Computed values

| crystal | space group | case | functional | remark | result |
|---|---|---|---|---|---|
| a-In-Zn-O (cation ratio In:Zn = 1:1) | - | Zn atom (bonded to 6 O; 3.80 Å from the defect) at an O vacancy holding one H (charge +1; as H on metal; the missing O was bonded to 1 In and 3 Zn; nearest metals Zn at 2.0 Å, In at 2.2 Å, Zn at 2.3 Å, In at 3.0 Å and Zn at 3.1 Å) | r2SCAN | such values missed their lab check; a learned potential made the glass; includes a lasting rearrangement of the glass | nuclear quadrupole coupling constant C_Q of ⁶⁷Zn 8.9 MHz; electric field gradient asymmetry parameter 0.58 |
| cubic wolfram (W) | Pm-3n | solute Cd atoms | optB86b-vdW on r2SCAN geometries | the same calculation in r2SCAN missed its lab check on differences between solutes | activation energy for vacancy-mediated diffusion at equilibrium, referenced to the most stable site 6.07 eV |